First-principles data

1. C22H12F8N6NiO2 (P-1): r²SCAN+rVV10 first-neighbor distance r(N–H) 1.02 Å, first-neighbor distance r(C–H) 1.09 Å, first-neighbor distance r(C–O) 1.22 Å, first-neighbor distance r(C–N) 1.29 Å, first-neighbor distance r(C–F) 1.33 Å, closest C–C contact distance 1.38 Å
2. Cu5ZnIn2 (P4/mmm): r2SCAN meta-GGA closest Cu–Cu contact distance 2.63 Å, first-neighbor distance r(Cu–In) 2.63 Å, first-neighbor distance r(Cu–Zn) 2.65 Å